First-principles data

crystal & method & remark & reaction threshold energy from thermochemistry at 0 K [eV] \\
\hline
the gas-phase dissociative electron attachment e⁻ + SbCl2I → SbClI + Cl⁻ & B2GP-PLYP-D3(BJ)//ωB97X-D3(BJ) & not checked against measurements & -0.27 \\
gas-phase dissociative electron attachment e⁻ + Zr(MeCp)2Me → Zr(MeCp)Me⁻ + MeCp & r2SCAN-D4//ωB97X-D3(BJ) & not checked against measurements; a ground state's spin is unsure & 3.86 \\